Task: estimate the r2SCAN result for RbTaOCl4 [Pmn21].
Answer: electronic permittivity 3.37

Task: estimate the r2SCAN result for tarapacaite (CrK2O4).
Answer: electronic permittivity 2.70, lowest optical vibration 24 cm⁻¹, highest vibration at Γ, with the longitudinal shift 992 cm⁻¹ and frequency of K in step with its own copies 129 cm⁻¹

Q: What does r2SCAN give for CsNb3O12SeTe [P6_3]?
A: The electronic permittivity is 4.14, the lowest optical vibration at Γ is 39 cm⁻¹, the highest vibration at Γ, with the longitudinal shift is 919 cm⁻¹ and the mean frequency of the polar vibrations is 137 cm⁻¹.

Q: What does r2SCAN give for GaP?
A: The electronic permittivity is 9.36, the lowest optical vibration at Γ is 360 cm⁻¹, the highest vibration at Γ, with the longitudinal shift is 397 cm⁻¹ and the polar coupling factor 1/ε∞ − 1/ε0 is 0.0190.
Experiment gives it an electronic permittivity of 9.1 (cubic).